Simulation summary

At the HSE level, a Fe interstitial defect in beta-Ga₂O₃ (C2/m, #12) (charge +3, 5 unpaired electrons) (remark: rough, as a distortion around the defect is nearly unstable) shows a Fe self-force constant along the softest principal axis of 17.1 eV/Å², a middle eigenvalue of the on-site force-constant matrix of Fe of 20.4 eV/Å² and a maximum principal value of the onsite force-constant tensor Φii of the iron atom of 25.2 eV/Å².
According to HSE, a Fe interstitial defect in cubic BAs (F4̄3m, #216) (charge +1, 3 unpaired electrons) (remark: its small supercell probably lowers the symmetry; rough, as its electronic state depends on the k-points) has a Fe self-force constant along the softest principal axis of 9.6 eV/Å², a middle eigenvalue of the on-site force-constant matrix of Fe of 9.8 eV/Å² and a maximum principal value of the onsite force-constant tensor Φii of the iron atom of 16.1 eV/Å².